Crystal	System	Theory	Remark	Result
SiHCl3 adsorbed on Co/Si-terminated CoSi(100) precovered with 0.6 iPr-dad per nm²	1.56 nm² cell, iPr-dad: 1,4-diisopropyl-1,4-diazabutadiene	r2SCAN+rVV10//rev-vdW-DF2	the same calculation in rev-vdW-DF2 missed its lab check on clean surfaces; the energy of spin polarization is rev-vdW-DF2's; the slab's lower magnetic state isn't used	adsorption energy, with more negative values meaning stronger binding -2.03 eV
HCHO adsorbed on Cl-precovered Ir(111) with 7.8 Cl atoms per nm²	1.03 nm² surface supercell	rev-vdW-DF2	this method missed its lab check on clean surfaces; the layer rearranges into a higher form than its reference, and a lower one may exist; an adsorbed state may be short-lived; the search may have missed a lower arrangement of the layer	adsorption energy, with more negative values meaning stronger binding -0.36 eV; ΔE_ads relative to the clean surface (positive = weaker adsorption) 0.72 eV
Si(OEt)4 adsorbed on bare wurtzite ZnO(10-10)	not dissociated, surface concentration 0.54E14 cm-2	rev-vdW-DF2//r2SCAN+rVV10	not checked against measurements	Ead (negative values indicate attraction to the surface) -2.35 eV
SiCl4 on CoSi2(111) with Si termination and an Cl precoverage of 9.0 per nm²	1.12 nm² surface supercell	optB88-vdW//rev-vdW-DF2	the same calculation in rev-vdW-DF2 missed its lab check on clean surfaces; the surface itself rearranges; may include a further rebuilding of the surface	adsorption energy, with more negative values meaning stronger binding -0.48 eV; ΔE_ads relative to the clean surface (positive = weaker adsorption) 0.03 eV
MoO2Cl2 on fluorine-treated hexagonal La2O3(0001), F density 15.0 nm⁻²	not dissociated, surface concentration 0.83E14 cm-2	HSE06-D3//r2SCAN+rVV10	not checked against measurements; one of several forms of this termination; the surface is metastable, as it has a lower form	Ead (negative values indicate attraction to the surface) -1.20 eV
AlI3 adsorbed on Al-terminated Al3Ta(110) precovered with 17.2 Al per nm²	1.4 nm² cell	RPBE//rev-vdW-DF2	the same calculation in rev-vdW-DF2 missed its lab check on clean surfaces	adsorption energy, with more negative values meaning stronger binding -0.50 eV; ΔE_ads relative to the clean surface (positive = weaker adsorption) 1.08 eV
octafluorocyclobutane adsorbed on hydroxylated rutile SnO2(110), with 4.7 terminal OH and 4.7 bridging OH per nm²	not dissociated, surface concentration 0.78E14 cm-2	HSE06-D3//r2SCAN+rVV10	not checked against measurements; depends on the slab's thickness	Ead (negative values indicate attraction to the surface) -0.33 eV
O2 adsorbed on bare Ag(111)	coverage 0.87 per nm², intact	r2SCAN+rVV10	this method missed its lab check	Ead (negative values indicate attraction to the surface) -0.25 eV
EtCOOH adsorbed on bare monoclinic ZrO2(-111)	coverage 0.75 per nm², intact	RPBE-D3//r2SCAN+rVV10	at best metastable, as a reacted form is lower in r2SCAN+rVV10; a bond of the surface opens	Ead (negative values indicate attraction to the surface) -1.20 eV
Al(CH3)ClI adsorbed on Al/Cu-terminated θ-CuAl2(101)	-	r2SCAN+rVV10//rev-vdW-DF2	the same calculation in rev-vdW-DF2 missed its lab check	adsorption energy, with more negative values meaning stronger binding -1.81 eV; formation energy (reference states: Al(s), CH4(g), HCl(g), HI(g), H2(g)) -3.24 eV
hexafluorobutadiene adsorbed on bare θ-TaN(0001), ending in Ta	not dissociated, surface concentration 1.12E14 cm-2	vdW-DF2	the same calculation in r2SCAN+rVV10 missed its lab check; the surface is metastable, as it has a lower form; at best metastable, as a reacted form is lower in r2SCAN+rVV10	Ead (negative values indicate attraction to the surface) -0.39 eV
C6H6 on the Si/Ti-terminated (0001) surface of Ti5Si3	-	optB88-vdW//rev-vdW-DF2	the same calculation in rev-vdW-DF2 missed its lab check; the program warned about an electronic state	adsorption energy, with more negative values meaning stronger binding -1.80 eV; energy of formation from CH4(g) and H2(g) 4.48 eV
SiH3CH3 on Si-terminated C54 TiSi2(111) with preadsorbed N(CH3)2 (3.7 nm⁻²)	1.36 nm² surface supercell	RPBE//rev-vdW-DF2	the same calculation in rev-vdW-DF2 missed its lab check on clean surfaces	adsorption energy, with more negative values meaning stronger binding 0.15 eV
WO2Cl2 adsorbed on Si-terminated tetragonal WSi2(112) precovered with 7.2 H per nm²	1.24 nm² cell	optB88-vdW//rev-vdW-DF2	the same calculation in rev-vdW-DF2 missed its lab check on clean surfaces; the layer rearranges into a higher form than its reference, and a lower one may exist	adsorption energy, with more negative values meaning stronger binding -2.63 eV
SiMe3Cl adsorbed on fluorinated anatase TiO2(001), with 4.7 terminal F per nm²	not dissociated, surface concentration 0.78E14 cm-2	r2SCAN+rVV10 in VASP	not checked against measurements; the real surface's reconstruction is left out; at best metastable, as a reacted form is lower in r2SCAN+rVV10	Ead (negative values indicate attraction to the surface) -0.56 eV
W(CO)6 on a Ge(100)-(2×1) slab whose dimer atoms each carry one H	not dissociated, surface concentration 0.78E14 cm-2	rev-vdW-DF2//r2SCAN+rVV10	not checked against measurements	Ead (negative values indicate attraction to the surface) -0.37 eV